Within HSE06 on r²SCAN geometries, an O atom (bonded to 2 Ga and 1 Zn; 2.03 Å from the defect) at an O vacancy holding one H (charge +1; as H on metal; the missing O was bonded to 2 Ga and 1 Zn; nearest metals Ga at 1.8 Å, Ga at 1.9 Å, Zn at 2.6 Å, Zn at 2.9 Å and Ga at 3.3 Å) in amorphous gallium zinc oxide with an atomic Ga:Zn ratio of 1:1 (remark: such values missed their lab check; a learned potential made the glass) is found to have a ¹⁷O quadrupole coupling constant (C_Q) of 5.23 MHz.
Within LAK on r²SCAN geometries, an O atom (neighbours Ga at 1.88 Å (which has 4 O), Zn at 1.97 Å (4 O), Zn at 2.04 Å (3 O), In at 2.13 Å (5 O); 2.62 Å from the defect) at an O vacancy holding one H (charge +1; as H on metal; the missing O was bonded to 1 Ga and 3 Zn; nearest metals Zn at 1.8 Å, Zn at 1.8 Å, Zn at 2.7 Å, Zn at 2.9 Å and Ga at 2.9 Å) in amorphous oxide with a metal composition of In:Ga:Zn = 1:3:6 (remark: such values missed their lab check; a learned potential made the glass; includes a lasting rearrangement of the glass) is found to have a ¹⁷O quadrupole coupling constant (C_Q) of 1.93 MHz and a η_Q of 0.56.
An O atom (bonded to 1 In and 2 Ga at 1.86 to 2.11 Å) in amorphous indium gallium oxide with an atomic In:Ga ratio of 1:2 (defect-free, melt-quenched sample 6) was studied in r²SCAN with semicore states (remark: such values missed their lab check; a learned potential made the glass), where its ¹⁷O quadrupole coupling constant (C_Q) equals 5.41 MHz.
An O atom (bonded to 2 In and 1 Ga at 1.85 to 2.16 Å) in amorphous In-Ga-Zn oxide (In:Ga:Zn = 1:3:2) (defect-free, quenched sample 8) was studied in LAK on r²SCAN geometries (remark: such values missed their lab check; a learned potential made the glass), where its ¹⁷O quadrupole coupling constant (C_Q) equals 4.53 MHz.